DFT results

1. Fe₂Si in No. 189: r2SCAN reflectance at 450 nm 53 %, reflectance at 550 nm 58 %, reflectance at 633 nm 62 %, reflectance at 650 nm 62 %
2. K2CoBr6 in R-3m: r2SCAN+U+rVV10 reflectance at 450 nm 15 %, reflectance at 550 nm 7 %, reflectance at 633 nm 4 %, reflectance at 650 nm 3 %
3. Sr₃In₄Al₂ in No. 12: r2SCAN reflectance at 450 nm 57 %, reflectance at 550 nm 60 %, reflectance at 633 nm 58 %, reflectance at 650 nm 57 %
4. VNi₄Pt in No. 216: r2SCAN reflectance at 450 nm 66 %, reflectance at 550 nm 70 %, reflectance at 633 nm 69 %, reflectance at 650 nm 70 %
5. Ni6Ge2Si in P-62m: r2SCAN reflectance at 450 nm 50 %, reflectance at 550 nm 55 %, reflectance at 633 nm 58 %, reflectance at 650 nm 58 %
6. Sc3PdPt2 in P4/mmm: r2SCAN reflectance at 450 nm 16 %, reflectance at 550 nm 52 %, reflectance at 633 nm 60 %, reflectance at 650 nm 63 %
7. MgV6Ge6 in P6/mmm: r2SCAN reflectance at 450 nm 44 %, reflectance at 550 nm 46 %, reflectance at 633 nm 48 %, reflectance at 650 nm 48 %
8. Sr₂PdSb₂ in No. 12: r2SCAN+rVV10 reflectance at 450 nm 41 %, reflectance at 550 nm 39 %, reflectance at 633 nm 41 %, reflectance at 650 nm 41 %
9. Gd₂MgGe₂ in No. 127: r2SCAN reflectance at 450 nm 45 %, reflectance at 550 nm 48 %, reflectance at 633 nm 46 %, reflectance at 650 nm 46 %
10. IrIn₆Sb₂ in No. 189: r2SCAN+rVV10 reflectance at 450 nm 64 %, reflectance at 550 nm 66 %, reflectance at 633 nm 68 %, reflectance at 650 nm 68 %
11. La₂CuPN in No. 11: r2SCAN reflectance at 450 nm 35 %, reflectance at 550 nm 30 %, reflectance at 633 nm 31 %, reflectance at 650 nm 32 %
12. Nb6RuAl in Pm-3: r2SCAN reflectance at 450 nm 61 %, reflectance at 550 nm 66 %, reflectance at 633 nm 70 %, reflectance at 650 nm 71 %
13. Zr in P63/mmc: r2SCAN reflectance at 450 nm 57 %, reflectance at 550 nm 57 %, reflectance at 633 nm 57 %, reflectance at 650 nm 57 %
14. ScNb3C4 in Cmmm: r2SCAN reflectance at 450 nm 43 %, reflectance at 550 nm 38 %, reflectance at 633 nm 34 %, reflectance at 650 nm 33 %
15. Ti₃Sn in No. 139: r2SCAN reflectance at 450 nm 51 %, reflectance at 550 nm 54 %, reflectance at 633 nm 56 %, reflectance at 650 nm 56 %
16. AgPd₂Te₂ in No. 12: r2SCAN reflectance at 450 nm 32 %, reflectance at 550 nm 46 %, reflectance at 633 nm 58 %, reflectance at 650 nm 61 %
17. ScNi6B4 in I-42m: r2SCAN reflectance at 450 nm 48 %, reflectance at 550 nm 54 %, reflectance at 633 nm 61 %, reflectance at 650 nm 62 %
18. BaPd₂As₂ in No. 129: r2SCAN reflectance at 450 nm 22 %, reflectance at 550 nm 47 %, reflectance at 633 nm 56 %, reflectance at 650 nm 59 %
19. ZrVGe in No. 129: r2SCAN reflectance at 450 nm 54 %, reflectance at 550 nm 53 %, reflectance at 633 nm 54 %, reflectance at 650 nm 54 %
20. Ti₂RuRh in No. 225: r2SCAN reflectance at 450 nm 53 %, reflectance at 550 nm 49 %, reflectance at 633 nm 49 %, reflectance at 650 nm 48 %
21. Sc₄AgGaAl₂ in No. 166: r2SCAN reflectance at 450 nm 50 %, reflectance at 550 nm 52 %, reflectance at 633 nm 54 %, reflectance at 650 nm 54 %
22. Pd₆Ge₂Sb in No. 189: r2SCAN reflectance at 450 nm 52 %, reflectance at 550 nm 58 %, reflectance at 633 nm 58 %, reflectance at 650 nm 58 %
23. VRh3Zn2 in Cmmm: r2SCAN reflectance at 450 nm 64 %, reflectance at 550 nm 60 %, reflectance at 633 nm 58 %, reflectance at 650 nm 58 %
24. TaV₂Rh in No. 131: r2SCAN reflectance at 450 nm 62 %, reflectance at 550 nm 69 %, reflectance at 633 nm 69 %, reflectance at 650 nm 69 %